Calculated properties

Q: What does r2SCAN ΔSCF give for the Mg_Ga-O_As associate in GaAs (charge 0, atom: As with 3 Ga at 2.42 to 2.43 Å and 1 Mg at 2.60 Å, 2.6 Å from the defect) (remark: such values missed their lab check; one k-point can split like atoms by about 0.3 eV)?
A: The As 3d core-level shift relative to the perfect crystal is -0.50 eV, the initial-state contribution to the As 3d core-level shift relative to the perfect crystal is -0.57 eV and the core-hole screening component of the arsenic 3d XPS chemical shift vs. the defect-free crystal is 0.07 eV.

Q: What does HSE06 ΔSCF on r2SCAN geometries give for Os_Ga in CuAu-I ordered In0.5Ga0.5As (In and Ga in alternate (001) planes (the real alloy is mostly random), charge +1, atom: As with 1 Os at 2.37 Å, 1 Ga at 2.54 Å and 2 In at 2.67 Å, 2.4 Å from the defect) (remark: such values missed their lab check; one k-point can split like atoms by about 0.3 eV)?
A: The As 3d core-level shift relative to the perfect crystal is 0.38 eV.